Calculated properties

Formula  Space group  Functional  Elastic constant C<sub>44</sub> [GPa]  Poisson's ratio (Hill)  Longitudinal sound speed in the polycrystalline material [km s⁻¹]  Aggregate shear-wave velocity V<sub>S</sub> [km s⁻¹]  Debye temperature Θ<sub>D</sub> from the average sound velocity [K]
Ti2Hf3WC3  P3m1  PET-OMAD-S (machine-learned potential)  47.09  0.285  4.785  2.624  359.0